DFT results

According to DFT-PBEsol, GeWF₆ (space group R3̄, #148) (remark: without LO-TO splitting) has a top optical phonon of 558 cm⁻¹.
At the DFT-r2SCAN level, Sb₂O₃ (space group P6₃mc, #186) shows a hole mass (harmonic mean over directions) of 0.911 m_e.
According to DFT-PBEsol, Ba₂ZrSnO₆ (space group P4/mmm, #123) has a shear modulus (Hill average) of 96.80 GPa, a Young's modulus (Hill average) of 241.1 GPa, an elastic constant C11 of 302.6 GPa, an elastic constant C12 of 82.65 GPa and an elastic constant C13 of 85.40 GPa.
At the DFT-r2SCAN level, MnFe₃Ni₁₂ (space group P4/mmm, #123) (uniaxial strain ε = +0.5% along [110]) shows a density of states within about 0.4 eV of the Fermi level of 0.548 states/eV per atom, a spin polarisation near the Fermi level of -46.76 %, a largest spin moment on one atom of 3.666 μB, an energy relative to the unstrained cell of 0.247 meV/atom and a uniaxial stress, positive in tension of 1.410 GPa.
At the DFT-PBEsol level, Tl₆WO₁₂ (space group R3̄, #148) shows an energy of formation of -1.07 eV per atom.
According to DFT-HSE06, Co2PdSiO4 (space group Fmm2) (+1.5% biaxial strain in the (001) plane) has a net moment of 0.75 μB per atom.
At the DFT (LDA) level, Nb₂TiSiC₄ (space group P3m1, #156) shows an energy of formation of 0.03 eV per atom.
At the PBEsol+DMFT level, Zr₃NbGa₂C₂ (space group P6̄m2, #187) shows a theoretical band gap of 0.00 eV.
According to BLYP, Ag₄CuNiSn₂ (space group Pm, #6) (uniaxial strain ε = +1% along [100]) (remark: doubtful: it relaxed to a cell whose proportions differ from the given one's by over 8%) has a density of states within about 0.2 eV of the Fermi level of 0.394 states/eV per atom, an energy relative to the unstrained cell of 0.243 meV/atom and a uniaxial stress, positive in tension of 0.315 GPa.
According to SevenNet-0 (machine-learned potential), Ti₄Mn₃Fe (space group I4/mmm, #139) (uniaxial strain ε = +0.8% along [001]) has an energy relative to the unstrained cell of 0.785 meV/atom and a uniaxial stress, positive in tension of 2.403 GPa.
At the DFT-PBEsol level, GeSiCSn (space group I2₁2₁2₁, #24) shows a theoretical smallest direct gap of 0.756 eV.
According to HISS+SOC, UCd₂O₅ (space group C2/c, #15) (biaxial ε∥ = +3%, (001) plane) has a theoretical band gap of 4.40 eV.
According to DFT-r2SCAN, In₂Ga₅P₇ (space group R3m, #160) has a hole mass (harmonic mean over directions) of 0.315 m_e.
At the BLYP level, WV₂C (space group Cmcm, #63) (ε = +3% along [100], all other strain components zero) shows a density of states within about 0.2 eV of the Fermi level of 0.513 states/eV per atom.
According to DFT-r2SCAN, LaNiSnSi (space group Cmcm) has a volume of 20.8 Å³ per atom.
According to DFT-HSE06, ordered SrCoGe₀.₅Si₀.₅ (space group P4mm, #99) (remark: doubtful: it includes the strain energy of another functional's geometry) has an energy of formation of -0.26 eV per atom.